Simulation summary

| Crystal | Space group | Case | Theory | Remark | Result |
|---|---|---|---|---|---|
| monoclinic Hf2Zr2Co4ZnCd | #5 | - | LAK | doubtful: it includes the strain energy of another functional's geometry | formation energy 0.00 eV/atom |
| rhombohedral SrMg2TeO6 | #148 | at 10 GPa | PET-OMat-S+D3(BJ) (machine-learned potential) | - | volume 12.0 Å³/atom |